{"compound": "stannite Cu2HgSnTe4", "system": "Na_Sn, 1 out of 4", "method": "HSE", "calculated E_LUMO − E_HOMO [eV]": 0.000}